First-principles data

PBE0-D4//rev-vdW-DF2 run on gaseous InAsC12H28 in the saturated vapor over solid In2(C8H18As)2(Et)4 (C8H18As has SMILES CC(C)(C)[As-]C(C)(C)C), molecular crystal, space group P2/c, 2 formula units per primitive cell (remark: the same calculation in rev-vdW-DF2 missed its lab check on differences between like compounds; melting and decomposition are ignored; this method overstates metal-organics' vapor pressures, on average over tenfold) finished: amount fraction at the temperature at which the equilibrium vapour pressure is 1 Torr = 2.1e-05